Calculations on Ga [Cmce] with rSCAN yield an average DOS within approximately ±0.2 eV of the Fermi level of 0.196 states/eV per atom and an average band velocity magnitude at E_F of 8.376 10⁵ m/s.
Calculations on B20 nickel monosilicide [P213] with LDA yield an enthalpy of formation of -0.50 eV per atom. Measurements on NiSi (Pnma) find a formation enthalpy of -0.446 eV/atom (298 K).